antipolar orthorhombic (Pbca) ZrO2 co-doped with 6.25 cat.% La and 6.25 cat.% Nb, on a (001) polar-phase template at 0% epitaxial strain, in its own energetically favored orientation, one Zr28La2Nb2O64 quasirandom configuration
functional: HSE06 on r²SCAN+rVV10 geometries
remark: not checked against measurements
energy difference from the polar Pca2_1 film, E − E_film(Pca2_1): -2.6 meV per formula unit

polar Pca2₁ phase of ZrO2 with 6.25 cat.% Y and 6.25 cat.% Nb, on a (001) polar-phase template at +2% epitaxial strain, in its own energetically favored orientation, one Zr28Y2Nb2O64 quasirandom configuration
functional: r²SCAN+rVV10
remark: not checked against measurements
energy difference from the polar Pca2_1 film, E − E_film(Pca2_1): -10.7 meV per formula unit